Simulation summary

AlRbSi2O6 (P21); PBE0; band gap by PBE0 7.06 eV
RbGaSi2O6 (C2221); PBE0; band gap by PBE0 6.89 eV
SrRa2Cl6 (Immm); PBE0; band gap by PBE0 7.19 eV
Ca2O2F2 (P-3m1); PBE0; band gap by PBE0 6.28 eV
orthorhombic CdKF3; PBE0; band gap by PBE0 6.17 eV